First-principles data

gas-phase reaction GeMe3(NEt2) → GeHMe3 + EtN=CHMe
functional: PBE0-D3(BJ)
remark: not checked against measurements
ΔH^‡(298 K), single step: 302.7 kJ/mol
molar entropy of activation for one step at 298 K and 1 bar: -3 J/(mol K)

gas-phase addition pathway from MoO2Cl2 + H2 to MoH(O)(OH)Cl2
functional: PW6B95-D3(BJ)//ωB97X-D3(BJ)
remark: not checked against measurements
activation enthalpy at 298 K relative to the separated reactants on the singlet surface: 175.8 kJ/mol

the gas-phase protolysis Ni(CH2CHCH2)Cp + CH3OH → Ni(CH3O)Cp + CH3CHCH2
functional: PBE0-D3(BJ)//ωB97X-D3(BJ)
remark: the same calculation in ωB97M-V missed its lab check on activation energies
enthalpic barrier at 298 K from infinitely separated reactants along the triplet reaction path: 47.4 kJ/mol

vapor-phase conversion of Ir(CH2CHCH2)(CO)3 into IrH(CH2CHCH2)Cl(CO)3 via HCl oxidative addition
functional: r²SCAN-D4//ωB97X-D3(BJ)
remark: the same calculation in ωB97M-V missed its lab check on activation energies
activation enthalpy at 298 K relative to the separated reactants on the singlet surface: 85.4 kJ/mol

the gas-phase reaction SiH3Cl → SiH2 + HCl
functional: rev-vdW-DF2//ωB97M-V
remark: the same calculation in ωB97M-V missed its lab check on main-group barriers; the saddle lies below the separated products
ΔH‡_298 (single step): 266.8 kJ/mol

gas-phase addition pathway from VOCl3 + SiH4 to V(SiH3)(OH)Cl3
functional: CCSD(T)//ωB97X-D3(BJ)
remark: not checked against measurements; a large T1 diagnostic; its basis overbinds saddles with such heavy atoms, so the barrier is probably too low
activation enthalpy at 298 K relative to the separated reactants on the singlet surface: 165.0 kJ/mol

gas-phase reaction Al(CH3CH(CH3)O)(CH3)2 + Si(OH)(OSiH3)3 → Al(OSi(OSiH3)3)(CH3CH(CH3)O)(CH3) + CH4, second reactant: a molecular model of a lone silanol; surface modeled: silica
functional: ωB97M-V//ωB97X-D3(BJ)
remark: not checked against measurements
activation enthalpy at 298 K relative to the separated reactants on the singlet surface: -42.2 kJ/mol

gas-phase reaction Al(CH3)3 + SiCl(OSiH3)3 → Al(CH3)2Cl + Si(CH3)(OSiH3)3, second reactant: a molecular model of a chloride; surface modeled: silica
functional: PBE0-D3(BJ)//ωB97X-D3(BJ)
remark: not checked against measurements
activation enthalpy at 298 K relative to the separated reactants on the singlet surface: 58.6 kJ/mol